DFT results

Sr4Au3Sb in I4/mmm by DFT (PBEsol) => density of states within about 0.2 eV of the Fermi energy 0.550 states/eV per atom
CoVGe2 in P4/nmm, tetragonal, +1% biaxial (001) strain at constant perpendicular cell length by DFT (r2SCAN) => density of states within about 0.2 eV of the Fermi energy 0.719 states/eV per atom, strain energy 3.327 meV/atom, half-trace of the in-plane stress tensor (compression negative) 3.753 GPa
NbSn3N in Pm-3m, cubic by WC => density of states within about 0.2 eV of the Fermi energy 0.681 states/eV per atom
NiIrRu4 in P3m1, trigonal by DFT (LDA) => density of states within about 0.2 eV of the Fermi energy 0.976 states/eV per atom
Cu2PtY3Mg3 in P-62m, hexagonal by DFT (LDA) => density of states within about 0.2 eV of the Fermi energy 0.978 states/eV per atom
Ag5ScAs in P4/mmm, tetragonal, (001)-plane biaxial strain: -1% by SCAN+rVV10 => density of states within about 0.2 eV of the Fermi energy 0.513 states/eV per atom
TaW2Cu in Fm-3m by DFT (PBEsol) (remark: doubtful) => density of states within about 0.2 eV of the Fermi energy 0.826 states/eV per atom
MoTaB in Cmcm, orthorhombic by BLYP => density of states within about 0.2 eV of the Fermi energy 0.383 states/eV per atom